Calculated properties

| crystal | symmetry | method | remark | formation energy per atom [eV atom⁻¹] |
|---|---|---|---|---|
| ordered Hf0.25Ti0.75N | P-6m2, No. 187 | LDA | - | -2.06 |
| NaNSe3 | R-3c, No. 167 | revPBE | doubtful: it relaxed to a cell whose proportions differ from the given one's by over 8% | 0.18 |
| CdInAlO4 | R3m, No. 160 | PBEsol | - | -1.94 |
| LaAuSn | P6_3mc, No. 186 | PBEsol | - | -0.90 |
| Ru3Rh | Pm-3m, No. 221 | PBEsol | - | 0.08 |
| CaCuP | P6_3/mmc, No. 194 | LDA | - | -0.94 |
| Pb3Se2Te | P-3m1, No. 164 | AM05 | doubtful: it includes the strain energy of another functional's geometry | -0.51 |
| NbRu2Ir | P4/mmm, No. 123 | PBEsol | - | -0.33 |